Computed values

cubic WCr₂ [Fd-3m] / hybrid DFT (HSE06) / mean density of states in a window of roughly ±0.4 eV centred on E_F 0.795 states/eV per atom
orthorhombic ordered Mg₀.₅Zn₁.₅LaAl₂ [C222], tin substitutional on aluminum (Sn_Al) (site 1 of 3), site fraction 1/12 / WC / mean density of states in a window of roughly ±0.4 eV centred on E_F 0.336 states/eV per atom
tetragonal Ti₂C [I4₁/amd], gadolinium substitutional on titanium (Gd_Ti), site fraction 1/16 / r²SCAN+SOC / mean density of states in a window of roughly ±0.4 eV centred on E_F 0.524 states/eV per atom / net μ_spin per cell 7.426 μB / largest atomic spin magnetic moment 6.866 μB / maximum absolute local orbital moment 0.017 μB
tetragonal Au₅Ag [P4/mmm], neutral gold vacancy (V_Au) (site 3 of 3), supercell size: 24 atoms / hybrid DFT (HSE06) / mean density of states in a window of roughly ±0.4 eV centred on E_F 0.247 states/eV per atom
tetragonal PtIn₅ [I4/mcm], neutral indium vacancy (V_In) (10-fold site), supercell size: 24 atoms / hybrid DFT (HSE06) (remark: doubtful) / mean density of states in a window of roughly ±0.4 eV centred on E_F 0.352 states/eV per atom
orthorhombic Ta₃Nb₂Fe [Cmmm] / DFT (r2SCAN) / mean density of states in a window of roughly ±0.4 eV centred on E_F 1.038 states/eV per atom / spin polarization around the Fermi energy 7.13 % / largest atomic spin magnetic moment 1.864 μB
hexagonal YbAgBi [P6₃mc] / optB86b-vdW (remark: doubtful) / mean density of states in a window of roughly ±0.4 eV centred on E_F 0.119 states/eV per atom
monoclinic Zr₄Mo₄CN₇ [Pm], neutral native nitrogen interstitial (Nᵢ), supercell size: 32 atoms / HSEsol / mean density of states in a window of roughly ±0.4 eV centred on E_F 0.241 states/eV per atom
cubic KBaTa₂O₆ [Fm-3m] / r²SCAN+SOC / mean density of states in a window of roughly ±0.4 eV centred on E_F 0.173 states/eV per atom
Cr3Si-type V₃Pt / DFT (r2SCAN) / mean density of states in a window of roughly ±0.4 eV centred on E_F 1.156 states/eV per atom
rhombohedral Y₈Ge₃PS₄ [R-3m], neutral native phosphorus interstitial (Pᵢ), supercell size: 32 atoms / optPBE-vdW / mean density of states in a window of roughly ±0.4 eV centred on E_F 0.255 states/eV per atom
orthorhombic ZrTa₂MoS₈ [Pmm2], neutral sulfur vacancy (V_S) (next to 1 Ta and 2 Zr), supercell size: 24 atoms / DFT (r2SCAN) (remark: doubtful: the cells may be in different spin or electronic states, so their differences needn't come from the stated change) / mean density of states in a window of roughly ±0.4 eV centred on E_F 0.386 states/eV per atom